Calculated properties

the RPA on the volume (on r²SCAN's orbitals) gives potassium hexaboride (space group #221) a V_RPA of 10.69 Å³/atom. r2SCAN gives the (001) surface of stannite Cu₂BeSnS₄ a γ_surf of 0.5 J/m^2. r2SCAN predicts that ScFe₂Si₂ (space group #139) has a heat of formation of -0.5 eV per atom. r2SCAN predicts that Zr₃Pd₄Sb₄ (space group #215) has a net magnetization of 0.0 μB per atom.